Ir(111) (clean surface), F atom (bonded to Ir of the surface; one of 3 alike) of reacted ClF3 (split into Cl (on Ir) and 3 × F (on Ir)), coverage 0.98 per nm² by r2SCAN on r2SCAN+rVV10 geometries (remark: other products may be lower) => Bader atomic charge q(F) in the electronic ground state -0.58 e, atoms-in-molecules (AIM) charge on F with the core vacancy present and its charge counted 0.01 e, core-hole-induced increase in the adsorbate's Bader electron count (overestimates CT) 0.49